ZnWN2 [P63mc], Bi substituting for W, 1 in 8 by r2SCAN => ΔE_sub 8.77 eV